DFT results

We ran r2SCAN+rVV10 on C22H30MnN12O8 (P-1) and found that its other spins edge below the valence band top is 1.72 eV and its other spins edge above the conduction band bottom is 0.01 eV. We ran r2SCAN+rVV10 on PaSe2I2 (C2/m, monoclinic) and found that its other spins edge below the valence band top is 1.54 eV and its other spins edge above the conduction band bottom is 0.39 eV. We ran r²SCAN on K3EuGe3O8(OH)2 (Pnma, orthorhombic) and found that its other spins edge below the valence band top is 0.87 eV and its other spins edge above the conduction band bottom is 2.90 eV. We ran r²SCAN on K2In2RuO6 (C2/m, monoclinic) and found that its other spins edge below the valence band top is 0.69 eV and its other spins edge above the conduction band bottom is 1.51 eV. We ran r2SCAN+U on Fe2OF3 (Amm2) and found that its other spins edge below the valence band top is 1.43 eV and its other spins edge above the conduction band bottom is 2.32 eV. We ran r2SCAN+U+rVV10 on Rb2NaCuBr5 (Cmc2_1, orthorhombic) and found that its other spins edge below the valence band top is 0.02 eV and its other spins edge above the conduction band bottom is 3.90 eV. We ran r2SCAN+U on CaPaMo2O8 (I-4, tetragonal) and found that its other spins edge below the valence band top is 2.05 eV and its other spins edge above the conduction band bottom is 0.46 eV. We ran r2SCAN+U on TlPuCl6 (R-3, rhombohedral) and found that its other spins edge below the valence band top is 0.06 eV and its other spins edge above the conduction band bottom is 0.95 eV.